Simulation summary

According to r2SCAN, Ca₄As₂BrI (space group R3̄m) has an elastic Debye temperature of 260.1 K.